monoclinic ordered TiSi1.5Ge0.5 (space group C2, monoclinic) | r2SCAN meta-GGA | ρ 4.840 g/cm^3 | mean nearest-neighbour (NN) spacing 2.553 Å | unit cell dimension a 4.842 Å | cell length b 8.338 Å | cell parameter along the c axis 4.927 Å | angle β between the conventional lattice vectors a and c 119.4 °
monoclinic FeCoPt4Ni3 (space group Cm, monoclinic) | DFT (PBEsol) | ρ 15.52 g/cm^3 | mean nearest-neighbour (NN) spacing 2.555 Å | unit cell dimension a 8.186 Å | cell length b 3.734 Å | cell parameter along the c axis 7.835 Å | angle β between the conventional lattice vectors a and c 106.8 °
Fe2Ni12AlGa (space group I4/mmm) | DFT (PBEsol) | ρ 8.807 g/cm^3 | mean nearest-neighbour (NN) spacing 2.452 Å | unit cell dimension a 4.965 Å | cell parameter along the c axis 13.96 Å | mean interatomic distance between gallium and its 12 nearest neighbouring atoms 2.495 Å | mean interatomic distance between aluminum and its 12 nearest neighbouring atoms 2.495 Å
monoclinic MoWCo3Pt4 (space group Cm, monoclinic) | DFT (PBEsol) | ρ 16.93 g/cm^3 | mean nearest-neighbour (NN) spacing 2.566 Å | unit cell dimension a 8.589 Å | cell length b 3.768 Å | cell parameter along the c axis 7.960 Å | angle β between the conventional lattice vectors a and c 109.6 °